compound, space group, method, result
TiV4Ga intermetallic, No. 65, r2SCAN, interband ε2 (0.5 eV) 30; interband ε2 (0.75 eV) 57; interband ε2 (1 eV) 55; interband ε2 (1.25 eV) 40; interband ε2 (1.5 eV) 36; interband ε2 (2 eV) 20
barium platinum hydride Ba2PtH6, No. 64, r2SCAN, electron mass (along c) 0.31 m_e; electron mass (along b) 0.50 m_e; electron mass (along a) 0.85 m_e
Ca2Rh2Zn3, C2/m, r2SCAN, field gradient Vzz (Ca) -3.52 ×10²¹ V/m²; field gradient's asymmetry (Ca) 0.58; quadrupole coupling size (Ca) 3.47 MHz; highest NQR line (Ca) 0.718 MHz; field gradient Vzz (Rh) 6.74 ×10²¹ V/m²; field gradient's asymmetry (Rh) 0.65
Y2AuC, P63/mmc, r2SCAN, mean Bader basin volume (Y) 15.0 Å³; mean Bader basin volume (Au) 31.5 Å³; mean Bader basin volume (C) 20.8 Å³
Ti5AuGa4 intermetallic, No. 123, r2SCAN, formation energy -0.51 eV per atom
Mn2Pd3Pt3 intermetallic, No. 47, r2SCAN, volume 14.9 Å³ per atom
Cs2Pd2NpTe4, C2/m, r2SCAN+rVV10, mean Bader basin volume (Cs) 38.4 Å³; mean Bader basin volume (Pd) 21.7 Å³; mean Bader basin volume (Np) 22.3 Å³; mean Bader basin volume (Te) 39.6 Å³
C2H10AlB5N2O10, No. 7, r2SCAN+rVV10 shifted to the HSE06 gap, onset of direct absorption at 1 per μm 7.82 eV; theoretical onset above band gap 0.62 eV; onset of direct absorption at 10 per μm 8.98 eV; direct absorption at 589 nm 0.00 per μm; efficiency of an ideal solar cell 0.5 μm thick by direct absorption 0.0 %